Simulation summary

4H-silicon carbide, complex of P incorporated on the Si sublattice and N in an interstitial position (P_{Si}–N_{i}), 4H polytype, charge +1, spin 1/2, on the quasi-cubic site of Si, about C1 symmetry, nucleus: C with 4 Si at 1.86 to 1.88 Å, 2.83 Å from the atom with the most spin, mean of 2 alike; hybrid DFT (HSE06); isotropic HFCC for ¹³C 13.3 MHz; ¹³C anisotropic hyperfine parameter b (A∥ = a + 2b) 2.51 MHz; N↑ − N↓ in the atom's Voronoi cell 0.022 electrons; net s-electron spin within the atom's projector augmented-wave sphere 0.002 electrons; PAW-sphere p spin population of the atom 0.011 electrons
cubic diamond (carbon), H in an interstitial position (H_{i}), charge 0, spin 1/2, about D3d symmetry, nucleus: C with 4 C at 1.48 to 1.55 Å, 1.48 Å from the atom with the most spin, mean of 6 alike; r2SCAN on HSE06 geometries (remark: in a test radical the isotropic part was over 25% off the all-electron value); isotropic HFCC for ¹³C -16.5 MHz; ¹³C anisotropic hyperfine parameter b (A∥ = a + 2b) 0.69 MHz